First-principles data

Crystal	Case	Theory	Remark	Result
excess Rh atom in non-crystalline HfO₂	charge state 0, averaged over cells	DD-PBE0 on r²SCAN geometries	not checked against measurements; a learned potential made the glass	migration barrier over 10 Å from the lowest-energy site 2.42 eV
atomic H adsorbed on hydroxylated rutile SnO2(110), with 4.7 terminal OH and 4.7 bridging OH per nm²	θ = 0.78 nm⁻²	r²SCAN+rVV10	not checked against measurements; a self-trapped state could be lower; the gap nearly closes, so it's sensitive to the cell and method; depends on the slab's thickness; a bond of the surface opens	ΔE_ads (negative means binding) -2.48 eV; Ead referenced to 0.5 H₂ -0.15 eV